monoclinic Sr₂Cd₄AlInSi₂ (C2, no. 5), at the lattice parameters of Sr₂Zn₄AlInSi₂ | HSE12 | calculated bandgap 0.00 eV
hexagonal ordered KSe₀.₅S₀.₅ (P6₃mc, no. 186), +4.5% (0001) biaxial strain | r²SCAN+D3(BJ)-ATM | calculated bandgap 1.70 eV